{"formula": "Al2O3 on In0.5Ga0.5As(110)", "case": "As atom (bonded to 2 Ga at 2.42 to 2.54 Å, 1 Al at 2.51 Å and 1 In at 2.62 Å; 1.5 Å from the defect's centre; 0.7 Å into the In0.5Ga0.5As from the interface) at an As dangling bond (backed by two Ga and one In) with added F (charge -2; 0.7 Å into the amorphous Al2O3 from the interface) in a stack", "xc": "HSE", "remark": "one small model of the interface; the alloy is an ordered stand-in; the passivant doesn't stay bonded at the defect; the defect has rebonded away from its first site", "intrinsic-atomic-orbital (IAO) charge of As (ground state) [e]": -0.25}